Computed values

free-standing HfO₂ slab (parent phase: polar orthorhombic Pca21, orientation: (110), cation layers: 6), polar c axis, bare surfaces
functional: HSE06 on r2SCAN+rVV10 geometries
remark: not checked against measurements; the k-mesh can miss a band edge
electron affinity from the bulk CBM, averaged over both surfaces: 0.76 eV

free-standing Hf₀.₅Zr₀.₅O₂ slab (parent phase: polar orthorhombic Pca21, orientation: (111), cation layers: 5), [001] polar axis, Hf and Zr on alternating atomic planes, HCl adsorbed on both surfaces at 1 per 45 Å² each
functional: one-shot HSE06 on r2SCAN+rVV10 orbitals and geometries
remark: not checked against measurements; sensitive to the arrangement of H; the k-mesh can miss a band edge
bulk-referenced electron affinity (positive polarization face): 2.40 eV
electron affinity from the bulk CBM at the negative polar surface: 4.00 eV

substrate-free ZrO₂ film 4 cation layers thick, cut parallel to the (010) plane of the non-polar Pbcn crystal, indices based on a 5.0 × 5.6 × 5.2 Å unit cell, bare surfaces
functional: one-shot HSE06 on r2SCAN+rVV10 orbitals and geometries
remark: not checked against measurements; the Pbcn crystal isn't quite a minimum; it may have no barrier to the lower form; only metastable; the k-mesh can miss a band edge
electron affinity from the bulk CBM, averaged over both surfaces: -0.41 eV

free-standing (101)-cut membrane of rutile-structured TiO₂ (P42/mnm) comprising 5 cationic layers, no adsorbates
functional: one-shot HSE06 on r2SCAN+rVV10 orbitals and geometries
remark: not checked against measurements; one-shot gaps come out too wide in this compound; the k-mesh can miss a band edge
EA (average of both surfaces): 3.62 eV
theoretical bandgap (counting any surface states): 3.98 eV